Computed values

Formula & Symmetry & Case & Method & Remark & Result \\
\hline
Rh$_2$CaSrGe$_2$ & P4mm & Ta-on-Ca substitution ($\mathrm{Ta_{Ca}}$), 1-in-4 replacement & r2SCAN+D3(BJ)-ATM+SOC & - & density of states within about 0.4 eV of the Fermi energy 0.503 states/eV per atom \\
Ti$_8$Sr$_7$BaO$_{24}$ & Pm-3m & neutral vacancy on the O sublattice ($\mathrm{V_{O}}$) (site 1 of 2), 40-atom supercell, referenced to the pure elements & GGA-PBEsol & doubtful: the cells may be in different spin or electronic states, so their differences needn't come from the stated change & formation enthalpy 5.33 eV \\